1. Ba₅SiBi₂ in Pnma: DFT-HSE06 theoretical E_g 0.86 eV
2. Sn₅Fe₄ZnCu₁₀S₂₀ in I4̄2m: DFT-HSE06 theoretical E_g 1.44 eV